According to HSE06 on r2SCAN+rVV10 geometries, ZrO2, polar orthorhombic phase (Pca21) (coherent with the (001) plane of the polar phase at -2% biaxial strain, in its own most stable orientation) (remark: not checked against measurements) has an energy relative to the polar Pca21 film of -19.8 meV per formula unit.
According to r2SCAN, antipolar orthorhombic (Pbca) HfO2 (clamped to the polar phase's (001) plane at -3% biaxial strain, in its own lowest orientation) (remark: not checked against measurements) has an energy relative to the polar Pca21 film of -92.9 meV per formula unit.